Computed values

Task: estimate the r2SCAN with a full core hole result for an O atom (of a hydroxyl; neighbours Zn at 2.03 Å (which has 4 O), Zn at 2.05 Å (4 O), In at 2.47 Å (6 O); H at 0.968 Å; 0.97 Å from the defect) at interstitial H (charge +1; as a hydroxyl; nearest metals Zn at 2.5 Å, Zn at 2.5 Å, In at 2.8 Å, Zn at 3.4 Å and In at 3.5 Å) in amorphous InGaZnO₄ with a low mass density of 5.53 g cm⁻³ (remark: such values missed their lab check; a learned potential made the glass).
Answer: shift of the onset of the O K-edge absorption (relative to the same atom without the defect) 1.59 eV and shift of the centroid of the O K-edge absorption (relative to the same atom without the defect) 0.75 eV

Task: estimate the LAK with a full core hole on r2SCAN geometries result for an O atom (neighbours Ga at 1.88 Å (which has 4 O), Ga at 1.96 Å (5 O), Ga at 2.02 Å (5 O); 2.61 Å from the defect) at an O vacancy (charge +2; the missing O was bonded to 1 In and 2 Ga; nearest metals In at 1.8 Å, Ga at 2.2 Å, Ga at 2.5 Å, In at 3.2 Å and Ga at 3.5 Å) in amorphous indium gallium zinc oxide with an atomic ratio of In:Ga:Zn = 1:4:1 (remark: such values missed their lab check; a learned potential made the glass; includes a lasting rearrangement of the glass).
Answer: shift of the onset of the O K-edge absorption (relative to the same atom without the defect) 0.26 eV and shift of the centroid of the O K-edge absorption (relative to the same atom without the defect) -0.21 eV

Task: estimate the LAK with a full core hole on r2SCAN geometries result for an O atom (neighbours Ga at 1.79 Å (which has 4 O), In at 2.04 Å (5 O), In at 2.27 Å (4 O); 3.27 Å from the defect) at an O vacancy (charge 0; the missing O was bonded to 2 In and 1 Ga; nearest metals In at 1.7 Å, In at 1.9 Å, Ga at 2.0 Å, In at 3.6 Å and In at 3.8 Å) in amorphous oxide of In and Ga in the atomic ratio 2:1 (remark: such values missed their lab check; a learned potential made the glass).
Answer: shift of the onset of the O K-edge absorption (relative to the same atom without the defect) -0.47 eV and shift of the centroid of the O K-edge absorption (relative to the same atom without the defect) 0.07 eV

Q: What does r2SCAN with half a core hole give for an O atom (of a hydroxyl; neighbours Ga at 2.09 Å (which has 5 O), In at 2.23 Å (5 O), In at 2.35 Å (6 O); H at 1.007 Å; 1.01 Å from the defect) at interstitial H (charge +1; as a hydroxyl; nearest metals Ga at 2.3 Å, In at 2.4 Å, In at 2.6 Å, Ga at 2.7 Å and In at 2.9 Å) in amorphous oxide of In and Ga in the atomic ratio 1:2 (remark: such values missed their lab check; a learned potential made the glass)?
A: The shift of the onset of the O K-edge absorption (relative to the same atom without the defect) is 1.83 eV and the shift of the centroid of the O K-edge absorption (relative to the same atom without the defect) is 1.66 eV.

Q: What does r2SCAN with a full core hole give for an O atom (neighbours Zn at 1.95 Å (which has 4 O), Ga at 2.15 Å (5 O), In at 2.18 Å (6 O), In at 2.24 Å (6 O); 3.5 Å from the defect) at an O vacancy (charge 0; the missing O was bonded to 2 Ga and 1 Zn; nearest metals Ga at 1.3 Å, Zn at 1.9 Å, Ga at 2.7 Å, Zn at 2.8 Å and In at 3.4 Å) in amorphous indium gallium zinc oxide with an atomic ratio of In:Ga:Zn = 2:1:2 (remark: such values missed their lab check; a learned potential made the glass; includes a lasting rearrangement of the glass)?
A: The shift of the onset of the O K-edge absorption (relative to the same atom without the defect) is 0.19 eV and the shift of the centroid of the O K-edge absorption (relative to the same atom without the defect) is -0.13 eV.

Q: What does r2SCAN with a full core hole give for an O atom (of a hydroxyl; neighbours In at 2.20 Å (which has 5 O), Zn at 2.26 Å (5 O), In at 2.40 Å (6 O); H at 1.005 Å; 1.0 Å from the defect) at interstitial H (charge +1; as a hydroxyl; nearest metals In at 2.5 Å, In at 2.6 Å, Ga at 2.6 Å, Zn at 2.7 Å and In at 2.7 Å) in amorphous indium gallium zinc oxide with an atomic ratio of In:Ga:Zn = 2:1:3 (remark: such values missed their lab check; a learned potential made the glass)?
A: The shift of the onset of the O K-edge absorption (relative to the same atom without the defect) is 1.81 eV and the shift of the centroid of the O K-edge absorption (relative to the same atom without the defect) is 1.03 eV.

Task: estimate the LAK with a full core hole on r2SCAN geometries result for an O atom (neighbours Zn at 1.98 Å (which has 4 O), In at 2.18 Å (5 O), In at 2.23 Å (6 O), Zn at 2.24 Å (3 O); 3.2 Å from the defect) at an O vacancy (charge 0; the missing O was bonded to 3 Zn; nearest metals Zn at 1.5 Å, Zn at 1.7 Å, Zn at 1.7 Å, Zn at 2.9 Å and Zn at 3.2 Å) in amorphous oxide of In and Zn in the atomic ratio 1:2 (remark: such values missed their lab check; a learned potential made the glass).
Answer: shift of the onset of the O K-edge absorption (relative to the same atom without the defect) -0.31 eV and shift of the centroid of the O K-edge absorption (relative to the same atom without the defect) -0.08 eV

Q: What does r2SCAN with a full core hole give for an O atom (neighbours In at 2.17 Å (which has 5 O), In at 2.19 Å (5 O), In at 2.26 Å (4 O), In at 2.32 Å (5 O); 2.41 Å from the defect) at an O vacancy (charge 0; the missing O was bonded to 3 In; nearest metals In at 1.6 Å, In at 1.8 Å, In at 2.3 Å, Ga at 3.6 Å and In at 3.8 Å) in amorphous oxide of In and Ga in the atomic ratio 3:1 (remark: such values missed their lab check; a learned potential made the glass)?
A: The shift of the onset of the O K-edge absorption (relative to the same atom without the defect) is -0.38 eV and the shift of the centroid of the O K-edge absorption (relative to the same atom without the defect) is -0.14 eV.

Task: estimate the LAK with a full core hole on r2SCAN geometries result for an O atom (neighbours In at 2.00 Å (which has 4 O), In at 2.03 Å (5 O), In at 2.19 Å (5 O); 3.04 Å from the defect) at an O vacancy (charge +2; the missing O was bonded to 1 In and 2 Zn; nearest metals In at 2.4 Å, Zn at 2.4 Å, Zn at 2.7 Å, In at 3.6 Å and In at 3.7 Å) in amorphous oxide of In and Zn in the atomic ratio 5:1 (remark: such values missed their lab check; a learned potential made the glass).
Answer: shift of the onset of the O K-edge absorption (relative to the same atom without the defect) -0.97 eV and shift of the centroid of the O K-edge absorption (relative to the same atom without the defect) -0.16 eV

Task: estimate the r2SCAN with half a core hole result for an O atom (neighbours Zn at 1.95 Å (which has 3 O), Zn at 1.99 Å (4 O), Ga at 2.06 Å (5 O), Zn at 2.11 Å (5 O); 2.63 Å from the defect) at an O vacancy (charge +2; the missing O was bonded to 4 Zn; nearest metals Zn at 2.2 Å, Zn at 2.6 Å, Zn at 2.8 Å, Ga at 3.1 Å and Zn at 3.3 Å) in amorphous oxide of Ga and Zn in the atomic ratio 1:2 (remark: such values missed their lab check; a learned potential made the glass; includes a lasting rearrangement of the glass).
Answer: shift of the onset of the O K-edge absorption (relative to the same atom without the defect) -0.30 eV and shift of the centroid of the O K-edge absorption (relative to the same atom without the defect) -0.27 eV

Q: What does r2SCAN with half a core hole give for an O atom (of a hydroxyl; neighbours Zn at 1.99 Å (which has 4 O), In at 2.15 Å (5 O), Zn at 2.32 Å (5 O); H at 0.987 Å; 0.99 Å from the defect) at interstitial H (charge +1; as a hydroxyl; nearest metals Zn at 2.3 Å, Zn at 2.4 Å, In at 2.7 Å, Zn at 2.9 Å and In at 2.9 Å) in amorphous oxide of In and Zn in the atomic ratio 2:1 (remark: such values missed their lab check; a learned potential made the glass)?
A: The shift of the onset of the O K-edge absorption (relative to the same atom without the defect) is 2.20 eV and the shift of the centroid of the O K-edge absorption (relative to the same atom without the defect) is 1.36 eV.

Q: What does r2SCAN with a full core hole give for an O atom (neighbours Ga at 1.80 Å (which has 4 O), Ga at 1.86 Å (6 O), Ga at 2.33 Å (5 O); 3.69 Å from the defect) at an O vacancy (charge 0; the missing O was bonded to 3 Ga; nearest metals Ga at 1.3 Å, Ga at 1.4 Å, Ga at 3.0 Å, Ga at 3.2 Å and Ga at 3.5 Å) in amorphous oxide of Ga and Zn in the atomic ratio 5:1 (remark: such values missed their lab check; a learned potential made the glass; includes a lasting rearrangement of the glass)?
A: The shift of the onset of the O K-edge absorption (relative to the same atom without the defect) is -0.41 eV and the shift of the centroid of the O K-edge absorption (relative to the same atom without the defect) is -0.04 eV.

Q: What does r2SCAN with a full core hole give for an O atom (neighbours In at 2.08 Å (which has 5 O), In at 2.08 Å (6 O), Zn at 2.15 Å (5 O), In at 2.50 Å (5 O); 3.76 Å from the defect) at an O vacancy (charge 0; the missing O was bonded to 3 In and 1 Ga; nearest metals In at 1.7 Å, In at 2.3 Å, Ga at 2.5 Å, Ga at 2.8 Å and In at 2.8 Å) in amorphous indium gallium zinc oxide with an atomic ratio of In:Ga:Zn = 2:3:1 (remark: such values missed their lab check; a learned potential made the glass)?
A: The shift of the onset of the O K-edge absorption (relative to the same atom without the defect) is -1.16 eV and the shift of the centroid of the O K-edge absorption (relative to the same atom without the defect) is -0.32 eV.

Task: estimate the LAK with a full core hole on r2SCAN geometries result for an O atom (neighbours Zn at 1.89 Å (which has 3 O), Zn at 1.94 Å (3 O), Zn at 1.99 Å (4 O), In at 2.23 Å (6 O); 3.45 Å from the defect) at an O vacancy (charge +2; the missing O was bonded to 4 Zn; nearest metals Zn at 2.1 Å, Zn at 2.5 Å, Zn at 2.6 Å, Zn at 2.7 Å and Zn at 3.7 Å) in amorphous oxide of In and Zn in the atomic ratio 1:5 (remark: such values missed their lab check; a learned potential made the glass; includes a lasting rearrangement of the glass).
Answer: shift of the onset of the O K-edge absorption (relative to the same atom without the defect) -0.18 eV and shift of the centroid of the O K-edge absorption (relative to the same atom without the defect) 0.14 eV

Task: estimate the r2SCAN with half a core hole result for an O atom (neighbours Ga at 1.86 Å (which has 5 O), Zn at 1.93 Å (4 O), Zn at 1.95 Å (5 O); 3.22 Å from the defect) at an O vacancy (charge +2; the missing O was bonded to 1 Ga and 3 Zn; nearest metals Ga at 2.5 Å, Zn at 2.6 Å, Zn at 2.7 Å, Zn at 2.8 Å and Ga at 3.6 Å) in amorphous Ga-Zn oxide (Ga:Zn = 1:1) (remark: such values missed their lab check; a learned potential made the glass; includes a lasting rearrangement of the glass).
Answer: shift of the onset of the O K-edge absorption (relative to the same atom without the defect) -0.71 eV and shift of the centroid of the O K-edge absorption (relative to the same atom without the defect) -0.11 eV

Q: What does r2SCAN with half a core hole give for an O atom (neighbours Ga at 1.85 Å (which has 4 O), Zn at 1.97 Å (4 O), Zn at 2.10 Å (4 O), In at 2.24 Å (6 O); 3.59 Å from the defect) at an O vacancy (charge 0; the missing O was bonded to 2 In and 2 Zn; nearest metals In at 1.8 Å, In at 1.9 Å, Zn at 2.0 Å, Zn at 2.6 Å and Ga at 3.7 Å) in amorphous indium gallium zinc oxide with an atomic ratio of In:Ga:Zn = 5:1:6 (remark: such values missed their lab check; a learned potential made the glass)?
A: The shift of the onset of the O K-edge absorption (relative to the same atom without the defect) is 0.32 eV and the shift of the centroid of the O K-edge absorption (relative to the same atom without the defect) is 0.05 eV.

Q: What does r2SCAN with a full core hole give for an O atom (of a hydroxyl; neighbours Ga at 1.88 Å (which has 4 O), Ga at 1.96 Å (6 O); H at 0.978 Å; 0.98 Å from the defect) at interstitial H (charge +1; as a hydroxyl; nearest metals Ga at 2.4 Å, Ga at 2.5 Å, Ga at 2.5 Å, Ga at 2.6 Å and Ga at 3.0 Å) in amorphous Ga₂O₃ (remark: such values missed their lab check; a learned potential made the glass)?
A: The shift of the onset of the O K-edge absorption (relative to the same atom without the defect) is 2.14 eV and the shift of the centroid of the O K-edge absorption (relative to the same atom without the defect) is 0.90 eV.

Q: What does LAK with a full core hole on r2SCAN geometries give for an O atom (neighbours Ga at 1.91 Å (which has 5 O), In at 2.06 Å (6 O), In at 2.18 Å (6 O), In at 2.32 Å (6 O); 2.36 Å from the defect) at an O vacancy (charge +2; the missing O was bonded to 3 In and 1 Zn; nearest metals In at 2.3 Å, In at 2.3 Å, Zn at 2.5 Å, In at 2.5 Å and Ga at 3.4 Å) in amorphous indium gallium zinc oxide with an atomic ratio of In:Ga:Zn = 3:2:1 (remark: such values missed their lab check; a learned potential made the glass; includes a lasting rearrangement of the glass)?
A: The shift of the onset of the O K-edge absorption (relative to the same atom without the defect) is -0.07 eV and the shift of the centroid of the O K-edge absorption (relative to the same atom without the defect) is -0.21 eV.

Task: estimate the r2SCAN with half a core hole result for an O atom (of a hydroxyl; neighbours Zn at 1.94 Å (which has 4 O), Zn at 2.05 Å (4 O), Zn at 2.07 Å (4 O); H at 1.003 Å; 1.0 Å from the defect) at interstitial H (charge +1; as a hydroxyl; nearest metals Zn at 2.4 Å, Zn at 2.4 Å, Zn at 2.6 Å, Zn at 2.8 Å and Zn at 2.8 Å) in amorphous oxide of Ga and Zn in the atomic ratio 1:5 (remark: such values missed their lab check; a learned potential made the glass; includes a lasting rearrangement of the glass).
Answer: shift of the onset of the O K-edge absorption (relative to the same atom without the defect) 1.98 eV and shift of the centroid of the O K-edge absorption (relative to the same atom without the defect) 1.37 eV